When the (1 1 0) surface plane of tetragonal TiNi$_3$Zn$_2$ (P4/mmm, tetragonal) (5.8 Å film) is calculated with GAM (remark: doubtful: it includes the strain energy of another functional's geometry), the surface energy γ is 1.76 J/m².
We ran SevenNet-l3i5 (machine-learned potential) on the (1 1 0) surface plane of cubic TiNbVSn (F-43m, cubic) (4.5 Å film) and found that its surface energy γ is 1.01 J/m².